Calculated properties

| Formula | Symmetry | System | Method | Remark | Result |
|---|---|---|---|---|---|
| Ru6GeSi5 | Pmmm | point defect Vac_Ru (q = 0) (14-fold site), 24-atom host supercell | LDA | - | density of states within about 0.4 eV of the Fermi level 0.285 states/eV per atom |
| PtTiTe4 | P-3m1 | point defect Vac_Ti (q = 0), supercell size: 24 atoms, reference: pure elements | HSE06+D3(BJ) | doubtful: it includes the strain energy of another functional's geometry | formation energy 3.88 eV |